Calculated properties

We ran r2SCAN on a Zn atom (bonded to 4 O at 1.93 to 2.09 Å) in amorphous In-Ga-Zn oxide (In:Ga:Zn = 1:3:6) (defect-free, quenched sample 5) (remark: such values missed their lab check; a learned potential made the glass) and found that its ⁶⁷Zn quadrupolar coupling constant C_Q is 13.6 MHz and its EFG asymmetry parameter η is 0.15.
When an O atom (bonded to 1 Zn at 1.95 Å and 2 Hf at 2.09 to 2.16 Å; 3.1 Å from the defect's centre; 0.2 Å into the amorphous HfO2 from the interface) at interstitial O (charge -2; 0.8 Å into the amorphous In3GaZn2O8 from the interface) in a stack of non-crystalline HfO2 layer over a non-crystalline In3GaZn2O8 underlayer is calculated with HSE06 (remark: one small model of the interface; includes a wider rearrangement of the stack), the ground-state O partial charge from intrinsic atomic orbitals is -0.99 e.
When the reaction O-SnBr3* + H2O → O-SnBr2(OH)* + HBr (co-reactant's ligand exchange; following O-H* + SnBr4 → O-SnBr3* + HBr; the grafted Sn is bonded to three O of the surface) on OH-covered a-InGaZnO4 with 6.9 OH nm⁻² (1.16 nm² slab cell) is calculated with r2SCAN+rVV10 (remark: this method missed its lab check on barriers; a lower path may exist; one patch of a glass that a learned potential made; other bonds change too; the barrier may be largely the molecule's release from another site; the saddle may be that of another motion), the barrier height referenced to the adsorbed state is 1.58 eV, the apparent activation energy (TS relative to the separated reactants) is 0.42 eV, the backward barrier from an intermediate is 0.64 eV and the maximum uphill energy along the full pathway through desorption, from any state to any later one is 1.97 eV.
When an N dangling bond (backed by two Si) with added F near the interface of Si3N4 on the polar faces of GaN (1.8 Å into the amorphous Si3N4 from interface 2, the N face, (000-1), of GaN against Si3N4) is calculated with HSE06 (remark: one site in one model; the site was built around H, so may be tight; a lower structure may be missing; the passivant doesn't stay bonded at the defect; the defect moves or rebonds away from this site; not checked against measurements), the energy gain on capture of a free F atom (positive if bound) without change of the charge state -1 is 3.19 eV, the energy cost of removing the bound F as a free atom with E_F at mid-gap of GaN is 3.19 eV and the energy cost of removing the bound F as a free atom with E_F at the conduction band edge of GaN is 4.62 eV.
We ran PBEsol on r2SCAN+rVV10 geometries on a free-standing (-111) film of 6 cation layers cut from monoclinic (P21/c) Hf0.5Zr0.5O2 (Hf and Zr in alternate planes, bare, doped with 1 Ce for Hf per 44 Å² cell, dopants in the outermost cation layer) (remark: the same calculation in r2SCAN+rVV10 missed its lab check) and found that its segregation energy of cerium relative to the middle of the film, negative if favourable is -1.000 eV per Ce.
We ran r2SCAN+rVV10 on the reaction O-H* + O-SiH(NMe2)2* → (O)2SiH(NMe2)* + HNMe2 (later ligand exchange; following O-H* + SiH(NMe2)3 → O-SiH(NMe2)2* + HNMe2; the grafted Si is bonded to one O of the surface) on hydroxylated monoclinic HfO2 (001) with a bridging OH density of 7.6 nm⁻² (periodic cell with a 1.06 nm² cross section) (remark: not checked against measurements) and found that its ΔE_rxn (to separated products) is 1.04 eV and its ΔE_rxn to the separated products at the best site found is 0.24 eV.
When a C atom (bonded to 3 H and C; one of 2 alike) of intact adsorbed SiH3(NEt2) on O-precovered Ru(0001) (0.25 ML, hcp sites, 2×2) (areal coverage of 0.99 per square nanometer) is calculated with RPBE ΔSCF on r2SCAN+rVV10 geometries (remark: not checked against measurements; at best metastable, as a reacted form is lower; the hole is probably overscreened in this small cell), the core-level C 1s binding-energy shift (relative to C bonded to 3 H and C in gaseous SiH3(NEt2), after adding the adsorbate-free surface's work function) is -0.93 eV.
We ran RPBE//rev-vdW-DF2 on the reaction ZrBr4* + AlI2* → AlBrI2* + ZrBr3* on Al-terminated D023-ZrAl3(110) (remark: this method puts whole depositions too far uphill) and found that its ΔE of reaction with adsorbates at infinite separation is 0.41 eV.
We ran r2SCAN on a Zn atom (neighbours O at 1.90, 1.93, 1.98 and 2.43 Å; nearest metal Zn at 2.82 Å; 3.81 Å from the defect) at an O vacancy (charge +2; the missing O was bonded to 2 Ga and 1 Zn; nearest metals Ga at 1.4 Å, Zn at 2.2 Å, Ga at 2.5 Å, Zn at 2.7 Å and Zn at 2.8 Å) in In-Ga-Zn oxide (amorphous, 2:1:3 metal atomic ratio) (remark: such values missed their lab check; a learned potential made the glass; includes a lasting rearrangement of the glass) and found that its ⁶⁷Zn quadrupolar coupling constant C_Q is 33.5 MHz and its EFG asymmetry parameter η is 0.69.
We ran PBEsol on a 6-atom Sb cluster on Rh(111) (lowest form found, unreacted with the surface) (remark: the same calculation in r2SCAN+rVV10 missed its lab check; a larger cell may hold a lower, longer shape) and found that its −E_form per atom of the adsorbed cluster, relative to isolated adatoms (positive = stable) is -0.12 eV, its energy to remove one atom from the cluster as an isolated adatom is -0.45 eV, its E_bind per atom, free-atom reference (positive = stable) is 4.89 eV, its E_4 + E_2 − E_N (adsorbed clusters, N the total number of atoms) is -0.59 eV and its E_3 + E_3 − E_N (adsorbed clusters, N the total number of atoms) is -0.67 eV.
When nitrogen substituting for sulfur adjacent to tungsten substituting for molybdenum (N(S)–W(Mo)) in molybdenite (MoS2) [P6_3/mmc] (2H polytype, at the measured lattice, charge 0, Cs symmetry, local vibrational mode: the 3rd highest of 3) is calculated with r2SCAN, the vibrational frequency in the harmonic approximation is 552 cm^-1 and the ν̃_harm (¹⁴N → ¹⁵N at the defect's N) is 535 cm^-1.
We ran HSE06//r2SCAN+rVV10 on the reaction Br(g) → Br(surface) on initially bare InP(110), after adsorbing 1.4 Br per nm² (1.47 nm² cell) (remark: r2SCAN+rVV10 missed its lab check on metals) and found that its average reaction energy from zero to this coverage is -2.38 eV.
We ran r2SCAN+rVV10 on antipolar Pbca-Hf0.5Zr0.5O2 with 6.25% of the host cations replaced by silicon and 6.25% by cerium (cell and ions relaxed to zero stress, single Hf14Zr14Si2Ce2O64 SQS cell) (remark: not checked against measurements) and found that its energy above the polar orthorhombic phase (Pca2_1) is 16.3 meV per formula unit.
When hexagonal ZnO (P63mc) with Ge substituting for 2.78% of the Zn atoms (1.2×10²¹ cm⁻³) (periodically repeated neutral impurity with 3m point symmetry, at the pure host's r2SCAN lattice constants, SOC not included) is calculated with LAK on r2SCAN geometries (remark: the same calculation in HSE06 missed its lab check; another form is close in energy, and other methods may prefer it), the optical bandgap increase with E_F raised rigidly in the undoped host bands to give the same electron count is 1.856 eV, the optical mass for the same number of electrons added to the frozen bands of the undoped host is 0.561 m_0 and the unscreened plasma energy of the undoped host in the rigid-band approximation at the same electron concentration is 2.40 eV.
We ran r2SCAN+rVV10 on initially clean amorphous Al2O3 after adsorption of 7.2 HCl/nm² (lateral cell area of 1.11 nm²) (remark: a rebuilt layer, which a real surface needn't reach; from a provisional projection; one patch of a glass that a learned potential made) and found that its mean ICOHP in the unmodified structure for the back bonds to O that remain intact when surface Al binds 2 added Cl and is lifted is -6.46 eV and its average ICOHP of the intact Al–O back bonds after modification for a lifted surface Al atom bonded to 2 added Cl is -4.95 eV.
When the etch step (*Ge)GeCl3 + Br(g) → *Ge• + GeBrCl3(g) (Br• breaking the last Ge-Ge back bond; once the site has reacted with 2 Cl2) on Ge(100)-(2×1) passivated with one Cl per dimer atom (two per dimer) (lateral cell area of 1.28 nm²) is calculated with transition-state theory on rev-vdW-DF2//r2SCAN+rVV10 (remark: r2SCAN+rVV10 missed its lab check on barriers; includes the strain of a crowded layer; semilocal DFT tends to lower or remove radicals' barriers; without the halogen atom's spin-orbit coupling), the common logarithm of the reaction frequency per free site in s⁻¹ at 25 °C, gas supplied at 1 Torr is 4.8, the common logarithm of the reaction frequency per free site in s⁻¹ at 250 °C, gas supplied at 1 Torr is 4.5 and the common logarithm of the reaction frequency per free site in s⁻¹ at 600 °C, gas supplied at 1 Torr is 4.4.